First-principles data

1. the gas-phase dissociation MoH2F2⁺ (rearranged) → MoH2F + F⁺: ωB97M-V//ωB97X-D3(BJ) (remark: not checked against measurements) dissociation energy at 0 K 13.92 eV
2. cubic RuAl in Pm-3m, Ni_Al at the (112) APB, with a shift of 1/2[11-1], after sliding sideways from the ideal structure: r²SCAN (remark: not checked against measurements) segregation energy (on the site nearest the fault plane, negative if bound) -0.752 eV
3. SiCl3CH3 adsorbed on Si-terminated IrSi(011) (axes b < a < c): detailed balance with unit sticking on optB88-vdW//rev-vdW-DF2 (remark: the same calculation in rev-vdW-DF2 missed its lab check on binding energies) log10 of the desorption rate constant in s⁻¹ (200 °C) 10.5, log10 of the desorption rate constant in s⁻¹ (300 °C) 11.3, log10 of the desorption rate constant in s⁻¹ (400 °C) 11.9
4. Cu replacing one Si atom at a depth of 0.6 Å in Ni-terminated δ-Ni2Si(100), axes b < a < c: RPBE on rescaled rev-vdW-DF2 geometries (remark: the same calculation in rev-vdW-DF2 missed its lab check on pure metals) segregation energy (from the like site 3.5 Å deep, negative if this site is favored) 0.28 eV